Simulation summary

formula & system & method & remark & final-state (screening) part of the Si 2p shift (relative to the same atom without the defect) [eV] \\
\hline
SiO$_{2}$/Si(001) (biaxial strain: 1.5%, compressive) & Si atom (bonded to 4 O at 1.61 to 1.62 Å; bonded to the added O; 4.7 Å into the amorphous SiO2 from the interface) at interstitial O (charge -1; spin moment 1 μB; 4.1 Å into the amorphous SiO2 from the interface) in a stack & PBEsol ΔSCF on HSE06 geometries & atoms' shifts narrowly missed their lab check; one small model of the interface; includes a wider rearrangement of the stack; atoms move off their sites; a lower structure may be missing; the frozen core made Si's shifts 12% too large in test molecules & 0.09 \\